formula  symmetry  case  experiment  method  remark  static permittivity
ordered LaTa<sub>0.5</sub>Nb<sub>0.5</sub>N<sub>2</sub>O  Pm, no. 6  -  -  DFT-PBEsol  -  169.3
rhombohedral Lu<sub>6</sub>MoO<sub>12</sub>  -  -  -  DFT-PBEsol  -  30.2
SiP<sub>2</sub>O<sub>7</sub>  P6<sub>3</sub>/m, no. 176  biaxially strained by -2% in the (0001) plane  -  DFT-PBEsol  -  6.0
Ag<sub>3</sub>TlZrS<sub>4</sub>  P-43m, no. 215  -  -  DFT-PBEsol  -  8.5
BaHSeBr  P6<sub>3</sub>mc, no. 186  -  -  N12  -  8.7
ordered NaAlSe<sub>0.5</sub>S<sub>1.5</sub>  C2, no. 5  -  -  DFT-PBEsol  -  8.1
YHfTaO<sub>6</sub>  P-31c, no. 163  -  -  DFT-PBEsol  -  23.7
CsScH2P2O8  P21/c  +1.5% uniaxial strain along [100]  -  DFT-r2SCAN  -  7.9
RbReO4  I41/a  +2% biaxial strain in the (100) plane  -  DFT-r2SCAN  -  5.0
stishovite (SiO<sub>2</sub>)  -  -  SiO2 (amorphous, silica glass): static permittivity = 3.8 (298 K)  DFT-PBEsol  -  10.6
SnSO<sub>3</sub>  P2<sub>1</sub>/m, no. 11  -  -  DFT-PBEsol  -  26.8
In<sub>2</sub>Al<sub>4</sub>As<sub>5</sub>P  P3m1, no. 156  -  -  DFT-PBEsol  doubtful  12.8
ordered Na<sub>0.5</sub>Li<sub>0.5</sub>TaS<sub>2</sub>  P-3m1, no. 164  -  -  DFT-PBEsol  -  13.2
chalcopyrite LiGaTe<sub>2</sub>  I-42d, no. 122  -  -  DFT-PBEsol  -  10.0
TiSSe  I2<sub>1</sub>2<sub>1</sub>2<sub>1</sub>, no. 24  uniaxial strain ∥ [010]: -1%  -  DFT-PBEsol  -  12.6
RbHgTlCl6  P312  -  -  DFT-PBEsol  -  9.2
LiMgAsO<sub>4</sub>  I-4, no. 82  -  -  DFT-PBEsol  -  5.3
Al4GeSb2Se  I-42m  -  -  DFT-PBEsol  doubtful  14.3
TiSiO<sub>4</sub>  Cmmm, no. 65  -  Ti0.5Si0.5O2 (alloy): static permittivity = 23 (sol-gel film calcined at 600 C, 0.5 kHz to 13 MHz, approximate)  DFT-r2SCAN  doubtful: two programs disagree under PBEsol  61.5
NbIrSi  F-43m  -  -  DFT-PBEsol  doubtful  30.0
CaAg<sub>2</sub>S<sub>2</sub>  P-3m1, no. 164  -  -  DFT-PBEsol  doubtful  15.7
4H-ZnS  P63mc  +1% uniaxial strain along [0001]  ZnS (sphalerite, F-43m): static permittivity = 8.32 (single crystal, clamped (constant strain))  DFT-PBEsol  -  9.0
CsNbO<sub>3</sub>  R3m, no. 160  -  -  r²SCAN+D3(BJ)-ATM  -  11.3
Al<sub>7</sub>PSb<sub>6</sub>  I-4m2, no. 119  -  -  DFT-PBEsol  doubtful  13.2